Computed values

Calculations on Al at the Σ3 (112)[1-10] symmetric tilt grain boundary in fcc Rh (one solute atom per 0.71 nm²) with r²SCAN (remark: this method missed its lab check) yield a segregation energy from a substitutional site in bulk Rh (negative if bound) (most stable site) of -0.09 eV.